First-principles data

Formula	Case	Method	Remark	Result
substrate-free ZrO$_{2}$ film 8 cation layers thick, cut parallel to the (112) plane of the tetragonal P42/nmc crystal	indexed on a 3.6 × 3.6 × 5.2 Å cell, at +3% biaxial strain, bare	HSE06 on r²SCAN+rVV10 geometries	not checked against measurements; it may have no barrier to the lower form; only metastable	surface formation energy (mean of both faces, relative to the equally strained crystal) 1.47 J m-2; E − E$_{bulk}$(monoclinic P21/c, unstrained) 592.7 meV per cation; absolute value of the vacuum-level discontinuity across the film 0.01 eV
unsupported 6-cation-layer (100) slab cleaved from ferroelectric o-Hf$_{0.5}$Zr$_{0.5}$O$_{2}$ (Pca21)	polar axis c, Hf and Zr in alternate planes, with 1 H2O taken up on each face per 26 Å² cell	HSE06 on r²SCAN+rVV10 geometries	the same calculation in r2SCAN+rVV10 missed its lab check	surface formation energy (mean of both faces, relative to the crystal and free H2O at 0 K) 0.39 J m-2; E$_{ads}$ per H$_{2}$O on the clean slab (negative if exothermic) -1.685 eV
a free-standing (112) film of 5 cation layers cut from tetragonal (P42/nmc) HfO2	indexed on a 3.6 × 3.6 × 5.2 Å cell, bare, held to its symmetry	LDA on r²SCAN+rVV10 geometries	not checked against measurements; keeps its phase only while its symmetry is held	surface formation energy (mean of both faces) 2.00 J m-2; ΔE vs. bulk monoclinic (P21/c) 1020.5 meV per cation; absolute value of the vacuum-level discontinuity across the film 0.00 eV